Simulation summary

amorphous SiO2 with 4.1 OH/nm², band of the antisymmetric deformation of CH3 bonded to N (mixed with the antisymmetric deformation of CH3 bonded to C; scissor of CH2 bonded to C and N; 5 modes per cell) at the reacting site before the step O-H* + (O)2Hf(NEtMe)2* → (O)3Hf(NEtMe)* + HNEtMe (earlier: Hf(NEtMe)4 binds at O-H and loses NEtMe as HNEtMe, then the grafted group loses NEtMe as HNEtMe to another O-H), cell area 1.5 nm² by rev-vdW-DF2 (remark: such values missed their lab check in r2SCAN+rVV10; one small patch, and a learned potential made the glass) => intensity-weighted band centre (harmonic) 1440 1/cm
α-GaN, fluorine interstitial defect neighboring zinc substituting for gallium, charge -1, Cs symmetry, local vibrational mode: the 2nd highest of 6, mostly of atoms other than the defect's F by HSE06 at r2SCAN's lattice (remark: may lie within the host's longitudinal optical band) => harmonic frequency ω 761 1/cm
bare Si(001)-2×1, band of the Si-H stretch of SiH2 bonded to Cl and Ge (2 modes per cell) at the reacting site after the step SiH3Cl(g) → SiH2Cl* + H* (at the two atoms of one dimer (bare Si and bare Ge)), cell area 2.4 nm² by rev-vdW-DF2 (remark: the product may have lower forms) => intensity-weighted band centre (harmonic) 2151 1/cm
3C-SiC in F-43m, Al on Si's site next to C on Si's site, 3C polytype, charge -1, Cs symmetry, local vibrational mode: the 2nd highest of 4, mostly of atoms other than the defect's C, in a phonon gap by HSE06 at r2SCAN's lattice (remark: its lab check passed, but had no case like this) => harmonic frequency ω 721 1/cm
hydroxylated monoclinic HfO2(-111), with 2.3 terminal OH and 2.3 bridging OH per nm², gain peak (mostly the antisymmetric C-H stretch of CH3 bonded to C; the lower in wavenumber of 2 such) in the infrared difference spectrum (after less before, reacting groups only, field normal to the surface, 20 cm-1 line width) of the step O-H* + AlEt3 → O-AlEt2* + C2H6, 1.3 nm² cell by r2SCAN+rVV10 (remark: such values missed their lab check in r2SCAN+rVV10; the product may have lower forms) => harmonic frequency ω 3032 1/cm
AlN(0001), with OH on three in four of the top Al atoms and H2O on the rest, band of the O-H stretch of OH bonded to Al (one mode per cell), 1.0 nm² cell by DFT (PBEsol) (remark: the slab has an unscreened polarization field) => harmonic frequency ω 3695 1/cm
hydroxylated monoclinic ZrO2(001), with 7.5 bridging OH per nm², band of the O-H stretch of OH bonded to Hf and two Zr (one mode per cell) at the reacting site after the step O-H* + HfCl4 → O-HfCl3* + HCl, 1.1 nm² cell by DFT (PBEsol) (remark: such values missed their lab check in r2SCAN+rVV10; the product may have lower forms) => harmonic frequency ω 3601 1/cm
Si2N2O in Cmc21, B on Si's site next to P on Si's site, charge 0, C1 symmetry, local vibrational mode: the highest of 2, mainly a stretch of O-P by DFT (r2SCAN) (remark: its lab check passed, but had no case like this; may lie within the host's longitudinal optical band) => harmonic frequency ω 1240 1/cm
clean Ru(0001), band of the rock of CH3 bonded to Ru and Si (mixed with the rock of CH3 bonded to Si; the highest in wavenumber of 3 such; one mode per cell) at the reacting site before the step SiMe3* → SiMe2* + Me* (earlier: SiMe3(NMe2) dissociates at its bond to NMe2), cell area 1.0 nm² by r2SCAN+rVV10 (remark: such values missed their lab check in r2SCAN+rVV10) => harmonic frequency ω 830 1/cm, harmonic wavenumber after deuteration (H → D) 675 1/cm
clean (110) surface of AlAs, band of the skeletal bend at C bonded to As and three C (mixed with the C-As stretch of AsH bonded to Al and C; bend of AsH bonded to Al and C; the higher in wavenumber of 2 such; one mode per cell) at the reacting site after the step AsH2C(CH3)3(g) → AsHC(CH3)3* + H* (at two bonded surface atoms (bare Al and bare As)), cell area 1.4 nm² by r2SCAN+rVV10 (remark: the product may have lower forms) => harmonic frequency ω 524 1/cm, harmonic wavenumber after deuteration (H → D) 451 1/cm
cubic Sc2O3, nitrogen substituting for oxygen neighboring aluminum substituting for scandium, charge +4, C1 symmetry, local vibrational mode: the 2nd highest of 6 found about its light atoms, an asymmetric O-N-O stretch by PBEsol at r2SCAN's lattice (remark: its lab check passed, but had no case like this) => harmonic frequency ω 1071 1/cm
clean Al(111), band of the Ru-C stretch of CH2 bonded to C and Ru (mixed with the skeletal bend at C bonded to O and Ru; skeletal bend at Ru bonded to three Al and six C; the higher in wavenumber of 2 such; one mode per cell) at the reacting site after the step Ru(dmbd)(CO)3 → Ru(dmbd)(CO)2* + CO* (dmbd = 2,3-dimethylbutadiene), cell area 1.1 nm² by rev-vdW-DF2 (remark: such values missed their lab check in r2SCAN+rVV10; the product may have lower forms) => harmonic frequency ω 363 1/cm
bixbyite In2O3 in Ia-3, cubic, sodium substituting for indium, charge 0, C2 symmetry, local vibrational mode: the only one, mainly a stretch of O-O by PBEsol at r2SCAN's lattice (remark: its lab check passed, but had no case like this) => harmonic frequency ω 808 1/cm
ZB GaAs, silicon substituting for gallium neighboring carbon substituting for arsenic, charge 0, C3v symmetry, local vibrational mode: the 3rd highest of 4, 2-fold degenerate by HSE06 at r2SCAN's lattice => vibrational wavenumber in the harmonic approximation using a cell with 64 sites and a single k point 355 1/cm
β-Si3N4(0001) with 6.0 NH2 and 6.0 NH per nm², band of the antisymmetric Si-N stretch of NH bonded to two Si (the lower in wavenumber of 2 such; one mode per cell) at the reacting site after the step N-H* + Si(nPr)Cl3 → N-Si(nPr)Cl2* + HCl, 1.5 nm² cell by DFT (PBEsol) (remark: such values missed their lab check in r2SCAN+rVV10; the product may have lower forms; less sure, as it couples to atoms that were held) => harmonic frequency ω 916 1/cm
ordered Hf0.5Zr0.5O2 in Pc, monoclinic, silicon substituting for hafnium neighboring carbon substituting for oxygen, polar orthorhombic phase, Hf and Zr in alternate (001) planes, charge +2, at a 4-fold site of O, C1 symmetry, local vibrational mode: the highest of 3 by DFT (r2SCAN) (remark: its lab check passed, but had no case like this) => harmonic frequency ω 997 1/cm, harmonic wavenumber ν̃ with the defect's carbon-12 atom replaced by carbon-13 970 1/cm, harmonic frequency with the defect's ²⁸Si replaced by ³⁰Si 994 1/cm, ¹⁸O-labelled mode wavenumber in the harmonic approximation (label replacing one ¹⁶O at 1.44 Å from the C of the defect) 989 1/cm
α-quartz GeO2 in P3_121, trigonal, silicon substituting for germanium neighboring aluminum substituting for germanium, charge -1, C1 symmetry, local vibrational mode: the 6th highest of 11, in a phonon gap by DFT (r2SCAN) (remark: its lab check passed, but had no case like this; may lie within the host's longitudinal optical band) => harmonic frequency ω 645 1/cm, harmonic frequency with the defect's ²⁸Si replaced by ³⁰Si 640 1/cm
β-Ga2O3 in C2/m, monoclinic, nitrogen substituting for oxygen neighboring lithium substituting for gallium, charge +2, at a 3-fold site of O and a 4-fold site of Ga, C1 symmetry, local vibrational mode: the 2nd highest of 3, an asymmetric O-N-O stretch by PBEsol at r2SCAN's lattice (remark: its lab check passed, but had no case like this) => vibrational wavenumber in the harmonic approximation using a cell with 80 sites and a single k point 990 1/cm
cuprite (Cu2O), zinc substituting for copper neighboring nitrogen substituting for oxygen, charge 0, C3v symmetry, local vibrational mode: the highest of 2, mainly a stretch of Zn-N by HSE06 at r2SCAN's lattice (remark: its lab check passed, but had no case like this) => harmonic frequency ω 729 1/cm
hydroxylated α-Al2O3(0001) surface with 15.3 bridging OH groups per nm², band of the rock of CH3 bonded to Si (mixed with the antisymmetric Si-C stretch of CH3 bonded to Si; the 3rd highest in wavenumber of 3 such; 2 modes per cell) at the reacting site before the step O-SiMe3* + TiCl4 → O-TiCl3* + SiMe3Cl (earlier: SiMe3(NMe2) binds at O-H and loses NMe2 as HNMe2), cell area 1.4 nm² by r2SCAN+rVV10 (remark: such values missed their lab check in r2SCAN+rVV10) => intensity-weighted band centre (harmonic) 659 1/cm
clean Mo(110), band of the skeletal bend at Si bonded to three C and three Mo (mixed with the Mo-C stretch of CH3 bonded to Mo and Si; symmetric Mo-Si stretch of Si bonded to three C and three Mo; one mode per cell) at the reacting site after the step SiMe3(NMe2) → SiMe3* + NMe2*, cell area 1.1 nm² by DFT (PBEsol) (remark: such values missed their lab check in r2SCAN+rVV10; the product may have lower forms) => harmonic frequency ω 332 1/cm
periclase (MgO), hydrogen interstitial defect neighboring gallium substituting for magnesium, charge 0, C3v symmetry, local vibrational mode: the 2nd highest of 2, a bend or wag of H across its bond to Ga, 2-fold degenerate by PBEsol at r2SCAN's lattice => harmonic frequency ω 1087 1/cm
A-type La2O3, nitrogen substituting for oxygen neighboring hafnium substituting for lanthanum, charge 0, at a 4-fold site of O, C3v symmetry, local vibrational mode: the 2nd highest of 3, mainly a stretch of Hf-N by PBEsol at r2SCAN's lattice (remark: its lab check passed, but had no case like this) => harmonic frequency ω 578 1/cm
ZrSiO4 in I41/amd, P on Si's site next to Y on Zr's site, charge 0, C2v symmetry, local vibrational mode: the only one by RPBE at r2SCAN's lattice (remark: its lab check passed, but had no case like this; may lie within the host's longitudinal optical band) => harmonic frequency ω 1112 1/cm